Compound & System & Theory & Remark & Result \\
\hline
an isolated pair of neutral Fe and Hg atoms & lowest electronic state found, spin-unrestricted & scalar-relativistic LDA & unlike r2SCAN's & net number of unpaired spins (1.3 Å apart) 2; net number of unpaired spins (1.6 Å apart) 2 \\
an isolated pair of neutral Si and La atoms & lowest electronic state found, spin-unrestricted & scalar-relativistic r2SCAN & - & net number of unpaired spins (0.8 Å apart) 3; net number of unpaired spins (0.9 Å apart) 3; net number of unpaired spins (1 Å apart) 3; net number of unpaired spins (1.1 Å apart) 1; net number of unpaired spins (1.2 Å apart) 1; net number of unpaired spins (1.3 Å apart) 1 \\
single gas-phase pair of neutral V and Bi atoms & lowest state identified, spin-unrestricted SCF & scalar-relativistic LDA & unlike r2SCAN's & net number of unpaired spins (0.3 Å apart) 0.00; net number of unpaired spins (1.2 Å apart) 2; net number of unpaired spins (1.4 Å apart) 2 \\
single gas-phase pair of neutral Sc and In atoms & lowest state identified, spin-unrestricted SCF & scalar-relativistic MP2 & unlike r2SCAN's & net number of unpaired spins (0.35 Å apart) 0.00; net number of unpaired spins (1.4 Å apart) 0.00; net number of unpaired spins (1.5 Å apart) 0.00; net number of unpaired spins (1.6 Å apart) 0.00; net number of unpaired spins (1.8 Å apart) 0.00 \\
single gas-phase pair of neutral Pt and Hg atoms & lowest state identified, spin-unrestricted SCF & scalar-relativistic Hartree-Fock & unlike r2SCAN's & net number of unpaired spins (0.45 Å apart) 2; net number of unpaired spins (2.2 Å apart) 2; net number of unpaired spins (2.4 Å apart) 2 \\
single gas-phase pair of neutral Be and Cr atoms & lowest state identified, spin-unrestricted SCF & scalar-relativistic CCSD(T) & unlike r2SCAN's & net number of unpaired spins (1.6 Å apart) 6 \\
single gas-phase pair of neutral Sc and Hf atoms & lowest state identified, spin-unrestricted SCF & scalar-relativistic r2SCAN & - & net number of unpaired spins (1.3 Å apart) 3; net number of unpaired spins (1.4 Å apart) 3; net number of unpaired spins (1.5 Å apart) 1; net number of unpaired spins (1.6 Å apart) 1; net number of unpaired spins (1.8 Å apart) 1; net number of unpaired spins (2 Å apart) 1 \\
an isolated pair of neutral As and Hg atoms & lowest electronic state found, spin-unrestricted & scalar-relativistic LDA & unlike r2SCAN's & net number of unpaired spins (0.35 Å apart) 3; net number of unpaired spins (2.2 Å apart) 1 \\
single gas-phase pair of neutral Mo and Pd atoms & lowest state identified, spin-unrestricted SCF & scalar-relativistic MP2 & less sure, as one determinant describes the pair poorly; unlike r2SCAN's & net number of unpaired spins (2.2 Å apart) 6 \\
single gas-phase pair of neutral Cs and Hf atoms & lowest state identified, spin-unrestricted SCF & scalar-relativistic r2SCAN & - & net number of unpaired spins (1.6 Å apart) 3; net number of unpaired spins (1.8 Å apart) 3; net number of unpaired spins (2 Å apart) 3; net number of unpaired spins (2.2 Å apart) 3; net number of unpaired spins (2.4 Å apart) 3; net number of unpaired spins (2.6 Å apart) 3 \\
an isolated pair of neutral Al and Ar atoms & lowest electronic state found, spin-unrestricted & scalar-relativistic r2SCAN & - & net number of unpaired spins (0.4 Å apart) 1; net number of unpaired spins (0.45 Å apart) 3; net number of unpaired spins (0.5 Å apart) 3; net number of unpaired spins (0.6 Å apart) 1; net number of unpaired spins (0.7 Å apart) 1; net number of unpaired spins (0.8 Å apart) 1 \\
an isolated pair of neutral C and Sc atoms & lowest electronic state found, spin-unrestricted & scalar-relativistic r2SCAN & - & net number of unpaired spins (1.5 Å apart) 1 \\
single gas-phase pair of neutral Co and Xe atoms & lowest state identified, spin-unrestricted SCF & scalar-relativistic r2SCAN & - & net number of unpaired spins (0.7 Å apart) 1; net number of unpaired spins (0.8 Å apart) 1; net number of unpaired spins (0.9 Å apart) 1; net number of unpaired spins (1 Å apart) 1; net number of unpaired spins (1.1 Å apart) 1; net number of unpaired spins (1.2 Å apart) 1 \\
single gas-phase pair of neutral Lu and Ir atoms & lowest state identified, spin-unrestricted SCF & scalar-relativistic LDA & unlike r2SCAN's & net number of unpaired spins (0.45 Å apart) 2; net number of unpaired spins (0.8 Å apart) 0.00 \\
single gas-phase pair of neutral H and C atoms & lowest state identified, spin-unrestricted SCF & scalar-relativistic r2SCAN & - & net number of unpaired spins (0.25 Å apart) 3; net number of unpaired spins (0.3 Å apart) 3; net number of unpaired spins (0.35 Å apart) 3; net number of unpaired spins (0.4 Å apart) 3; net number of unpaired spins (0.45 Å apart) 3; net number of unpaired spins (0.5 Å apart) 3 \\
single gas-phase pair of neutral Cu and La atoms & lowest state identified, spin-unrestricted SCF & scalar-relativistic r2SCAN & - & net number of unpaired spins (1 Å apart) 2; net number of unpaired spins (1.1 Å apart) 2; net number of unpaired spins (1.2 Å apart) 2; net number of unpaired spins (1.3 Å apart) 2; net number of unpaired spins (1.4 Å apart) 2; net number of unpaired spins (1.5 Å apart) 2 \\
single gas-phase pair of neutral Rb and Te atoms & lowest state identified, spin-unrestricted SCF & scalar-relativistic PBE0 & unlike r2SCAN's & net number of unpaired spins (0.5 Å apart) 5 \\
single gas-phase pair of neutral He and Sr atoms & lowest state identified, spin-unrestricted SCF & scalar-relativistic ωB97M-V & unlike r2SCAN's & net number of unpaired spins (0.07 Å apart) 2; net number of unpaired spins (0.1 Å apart) 0.00; net number of unpaired spins (0.125 Å apart) 0.00; net number of unpaired spins (0.15 Å apart) 0.00; net number of unpaired spins (0.4 Å apart) 0.00; net number of unpaired spins (0.45 Å apart) 0.00 \\
an isolated pair of neutral He and W atoms & lowest electronic state found, spin-unrestricted & scalar-relativistic ωB97M-V & unlike r2SCAN's & net number of unpaired spins (0.6 Å apart) 0.00; net number of unpaired spins (0.7 Å apart) 0.00; net number of unpaired spins (0.8 Å apart) 0.00; net number of unpaired spins (0.9 Å apart) 0.00; net number of unpaired spins (1.6 Å apart) 4; net number of unpaired spins (1.8 Å apart) 4 \\
single gas-phase pair of neutral Na and Ge atoms & lowest state identified, spin-unrestricted SCF & scalar-relativistic r2SCAN & - & net number of unpaired spins (1.6 Å apart) 3; net number of unpaired spins (1.8 Å apart) 3; net number of unpaired spins (2 Å apart) 3; net number of unpaired spins (2.2 Å apart) 3; net number of unpaired spins (2.4 Å apart) 3 \\
single gas-phase pair of neutral Al and Re atoms & lowest state identified, spin-unrestricted SCF & scalar-relativistic r2SCAN & - & net number of unpaired spins (1.4 Å apart) 4; net number of unpaired spins (1.5 Å apart) 4; net number of unpaired spins (1.6 Å apart) 4; net number of unpaired spins (1.8 Å apart) 4; net number of unpaired spins (2 Å apart) 4 \\
single gas-phase pair of neutral Co and La atoms & lowest state identified, spin-unrestricted SCF & scalar-relativistic r2SCAN & - & net number of unpaired spins (1.8 Å apart) 0.00; net number of unpaired spins (2 Å apart) 0.00 \\
an isolated pair of neutral Pd and W atoms & lowest electronic state found, spin-unrestricted & scalar-relativistic r2SCAN & - & net number of unpaired spins (0.4 Å apart) 4; net number of unpaired spins (0.45 Å apart) 4; net number of unpaired spins (0.5 Å apart) 4; net number of unpaired spins (0.6 Å apart) 6; net number of unpaired spins (0.7 Å apart) 6; net number of unpaired spins (0.8 Å apart) 4 \\
single gas-phase pair of neutral Mn and Tc atoms & lowest state identified, spin-unrestricted SCF & scalar-relativistic LDA & unlike r2SCAN's & net number of unpaired spins (0.5 Å apart) 0.00 \\
single gas-phase pair of neutral K and Re atoms & lowest state identified, spin-unrestricted SCF & scalar-relativistic CCSD(T) & unlike r2SCAN's & net number of unpaired spins (0.9 Å apart) 0.00; net number of unpaired spins (1.5 Å apart) 2; net number of unpaired spins (1.6 Å apart) 2; net number of unpaired spins (1.8 Å apart) 2 \\
single gas-phase pair of neutral Mn and As atoms & lowest state identified, spin-unrestricted SCF & scalar-relativistic CCSD(T) & unlike r2SCAN's & net number of unpaired spins (1.3 Å apart) 4; net number of unpaired spins (1.4 Å apart) 2; net number of unpaired spins (1.5 Å apart) 2; net number of unpaired spins (1.6 Å apart) 2 \\
single gas-phase pair of neutral Kr and La atoms & lowest state identified, spin-unrestricted SCF & scalar-relativistic CCSD(T) & unlike r2SCAN's & net number of unpaired spins (1.2 Å apart) 1; net number of unpaired spins (1.6 Å apart) 1; net number of unpaired spins (3 Å apart) 1; net number of unpaired spins (3.25 Å apart) 1; net number of unpaired spins (3.5 Å apart) 1 \\
an isolated pair of neutral Zr and Ta atoms & lowest electronic state found, spin-unrestricted & scalar-relativistic r2SCAN & spin-contaminated, so the true ground state's may differ & net number of unpaired spins (1.8 Å apart) 1; net number of unpaired spins (2 Å apart) 1 \\
single gas-phase pair of neutral Rh and In atoms & lowest state identified, spin-unrestricted SCF & scalar-relativistic PBE0 & unlike r2SCAN's & net number of unpaired spins (0.4 Å apart) 2 \\
single gas-phase pair of neutral Ti and Se atoms & lowest state identified, spin-unrestricted SCF & scalar-relativistic CCSD(T) & less sure, as one determinant describes the pair poorly; unlike r2SCAN's & net number of unpaired spins (1.1 Å apart) 2 \\
single gas-phase pair of neutral Nb and Sn atoms & lowest state identified, spin-unrestricted SCF & scalar-relativistic CCSD(T) & unlike r2SCAN's & net number of unpaired spins (1.3 Å apart) 1; net number of unpaired spins (2.4 Å apart) 5 \\
single gas-phase pair of neutral Ca and Co atoms & lowest state identified, spin-unrestricted SCF & scalar-relativistic r2SCAN & spin-contaminated, so the true ground state's may differ & net number of unpaired spins (2 Å apart) 1 \\